DFT results

Within HSEsol, PtPd4Se8 (space group No. 166) is found to have an average DOS within approximately ±0.4 eV of the Fermi level of 0.245 states/eV per atom.

A Sb_Bi center in platinum dibismuthide (PtBi2) (space group No. 164) (8.33% Sb substitution) was studied in SCAN, where its average DOS within approximately ±0.4 eV of the Fermi level equals 0.540 states/eV per atom.

Within DFT (r2SCAN), a Fe_Ru center (next to 8 Al) in TiTa2Ru5Al2 (space group No. 123) (10% Fe substitution) is found to have an average DOS within approximately ±0.4 eV of the Fermi level of 0.415 states/eV per atom.

Within DFT (PBEsol), a V_La⁰ center in LaNi2Si2 (space group No. 129) (30-site supercell) is found to have an average DOS within approximately ±0.4 eV of the Fermi level of 0.621 states/eV per atom.

Within rSCAN, W substituting for Si in BaSi2 (space group P6/mmm) (1 in 24) is found to have an average DOS within approximately ±0.4 eV of the Fermi level of 0.460 states/eV per atom.

Within DFT (PBEsol), CaPd2Au4 (space group No. 139) is found to have an average DOS within approximately ±0.4 eV of the Fermi level of 0.374 states/eV per atom.

Within hybrid DFT (HSE06), a neutral Mg vacancy in Mg2NiIn8 (space group P4/mmm) (33-atom cell) is found to have an average DOS within approximately ±0.4 eV of the Fermi level of 0.350 states/eV per atom.

hexagonal zirconium(II) oxide (space group No. 189) was studied in r2SCAN+rVV10, where its average DOS within approximately ±0.4 eV of the Fermi level equals 0.050 states/eV per atom.